## Al0.75Sc0.25N in the NaCl (B1) structure containing 12.5% indium on the metal sites, σ = 0, single SQS configuration, Al30Sc12In6N48
r²SCAN+rVV10 results
remark: not checked against measurements
cell parameter a: 4.257 Å

## perovskite CaTiO3 with 1 Al for Ti and 1 F for O in 8 formula units, lowest arrangement found, stress-free, space group P1, pseudocubic axes a ≤ b ≤ c
PBEsol results
remark: not checked against measurements
lattice parameter along the a axis: 3.779 Å
lattice parameter b: 3.792 Å
unit-cell edge length c: 3.818 Å
formula-unit volume: 54.70 Å^3
mean bridging-anion bond angle between neighbouring octahedra: 154.1 °
maximum deviation of the cell angles from 90°: 1.1 °

## zinc and niobium co-doped GaN, hexagonal BN-like polymorph with planarity enforced, 4.17% and 2.08% of cation sites respectively, σ = 0, single SQS configuration, Ga45Zn2NbN48
LDA results
remark: not checked against measurements
cell parameter a: 3.284 Å
cell parameter c: 4.687 Å

## rutile TiO2, (100) film at -2% biaxial strain, space group Pnnm, the ideal rutile cell's axes
r²SCAN+rVV10 results
remark: not checked against measurements
lattice parameter along the a axis: 4.698 Å
lattice parameter b: 4.492 Å
unit-cell edge length c: 2.892 Å
formula-unit volume: 30.51 Å^3

## Au2TiAl (No. 225)
PBEsol results
remark: the lattice has imaginary phonons at 295 K in one or more functionals
unit-cell edge length a: 6.377 Å

## calcium and tantalum co-doped AlN, hexagonal BN-like polymorph with planarity enforced, 16.7% and 8.33% of cation sites respectively, σ = 0, single SQS configuration, Al36Ca8Ta4N48
LDA results
remark: not checked against measurements
cell parameter a: 3.419 Å
cell parameter c: 4.256 Å

## perovskite compound SrTiO3, (110) film clamped to the lattice of LaNiO3, space group Imm2, pseudocubic axes a ≤ b
PBEsol results
remark: not checked against measurements
lattice parameter along the a axis: 3.879 Å
lattice parameter b: 3.879 Å
unit-cell edge length c: 3.796 Å
formula-unit volume: 57.06 Å^3
mean bridging-anion bond angle between neighbouring octahedra: 168.1 °
maximum deviation of the cell angles from 90°: 2.4 °

## perovskite compound SrTiO3, (110) film clamped to the lattice of SrRuO3, space group Cc, pseudocubic axes a ≤ b
LDA results
remark: not checked against measurements
lattice parameter along the a axis: 3.853 Å
lattice parameter b: 3.853 Å
unit-cell edge length c: 3.864 Å
formula-unit volume: 57.37 Å^3
mean bridging-anion bond angle between neighbouring octahedra: 170.7 °
maximum deviation of the cell angles from 90°: 0.3 °

## ZrO2 (polar orthorhombic Pca2₁) doped with Co on 3.12% of the cation sublattice and charge-balanced by vacancies on 1.56% of O sites, σ = 0, single SQS configuration, Zr31CoO63
r2SCAN results
remark: not checked against measurements
cell parameter a: 5.278 Å
lattice constant b: 5.070 Å
cell parameter c: 5.106 Å

## AlN in the NaCl (B1) structure containing 16.7% gallium on the metal sites, σ = 0, single SQS configuration, Al40Ga8N48
r²SCAN+rVV10 results
cell parameter a: 4.066 Å

## HfO2 (polar orthorhombic Pca2₁) doped with Sr on 3.12% of the cation sublattice and charge-balanced by vacancies on 1.56% of O sites, (111) film, +1% epitaxial strain, one Hf31SrO63 SQS supercell
r2SCAN results
remark: not checked against measurements
cell parameter a: 5.283 Å
lattice constant b: 5.056 Å
cell parameter c: 5.099 Å

## HfO2 (polar orthorhombic Pca2₁) doped with La on 6.25% of the cation sublattice and charge-balanced by vacancies on 1.56% of O sites, (001) film, -2% epitaxial strain, one Hf30La2O63 SQS supercell
LDA results
remark: not checked against measurements
cell parameter a: 5.107 Å
lattice constant b: 4.903 Å
cell parameter c: 5.117 Å

## ZrO2 (polar orthorhombic Pca2₁) doped with Bi on 18.8% of the cation sublattice and charge-balanced by vacancies on 4.69% of O sites, σ = 0, single SQS configuration, Zr26Bi6O61
PBEsol results
remark: not checked against measurements; a more distorted form of the stress-free polar phase is lower
cell parameter a: 5.351 Å
lattice constant b: 5.132 Å
cell parameter c: 5.151 Å

## h-BN-like AlN with 33.3% Sc substitution on the cation sublattice, layers constrained to be planar, wz (0001) in-plane lattice, ε∥ = +2%, 1 SQS, Al32Sc16N48
LDA results
remark: not checked against measurements
cell parameter a: 3.310 Å
cell parameter c: 4.329 Å

## w-Al0.67Sc0.33N:B with B at 4.17% of cation sites, σ = 0, single SQS configuration, Al30Sc16B2N48
r2SCAN results
remark: not checked against measurements
cell parameter a: 3.266 Å
cell parameter c: 4.937 Å

## perovskite SrTiO3 with 1 La for Sr and 1 Al for Ti in 4 formula units, lowest arrangement found, (001) film clamped to the lattice of SrRuO3, space group P1, pseudocubic axes a ≤ b
r²SCAN+rVV10 results
remark: not checked against measurements; for one orientation of the dopants
lattice parameter along the a axis: 3.910 Å
lattice parameter b: 3.910 Å
unit-cell edge length c: 3.842 Å
formula-unit volume: 58.72 Å^3
mean bridging-anion bond angle between neighbouring octahedra: 170.6 °
maximum deviation of the cell angles from 90°: 0.1 °

## AlN in the flat-layer P6_3/mmc-type hexagonal structure (planarity imposed), cation sites 12.5% occupied by Zr and 4.17% vacant for charge neutrality, σ = 0, single SQS configuration, Al40Zr6N48
r²SCAN+rVV10 results
remark: not checked against measurements
cell parameter a: 3.349 Å
cell parameter c: 4.252 Å

## bcc Ca
PBEsol results
remark: the lattice has imaginary phonons at 295 K in one or more functionals
unit-cell edge length a: 4.3241 Å
experiment: a = 4.48 Å (β, bcc, high-temperature phase)

## zinc blende AlN with Er on 16.7% of the cation sites, stress-free, one quasi-random Al40Er8N48 cell
LDA results
remark: not checked against measurements
cell parameter a: 4.471 Å

## Sr3Au2 (No. 148)
r2SCAN results
a (hexagonal axes): 9.657 Å
c (hexagonal axes): 18.518 Å

## wurtzite AlN with Be on 12.5% of the cation sites and Hf on 12.5% of the cation sites, stress-free, one quasi-random Al36Be6Hf6N48 cell
PBEsol results
remark: not checked against measurements
cell parameter a: 3.160 Å
cell parameter c: 4.906 Å

## wurtzite GaN with Y on 8.33% of the cation sites, (0001) film at +1% biaxial strain, one quasi-random Ga44Y4N48 cell
r2SCAN results
remark: not checked against measurements
cell parameter a: 3.271 Å
cell parameter c: 5.188 Å

## Sc3Cu4Ge4 (No. 71), a is the shortest and c the longest lattice vector
r2SCAN results
unit-cell edge length a: 4.004 Å
lattice parameter b: 6.509 Å
cell parameter along the c axis: 13.280 Å

## rock-salt AlN co-doped with 25 at.% Zn and 12.5 at.% Ta (cation basis), σ = 0, single SQS configuration, Al30Zn12Ta6N48
PBEsol results
remark: not checked against measurements
cell parameter a: 4.181 Å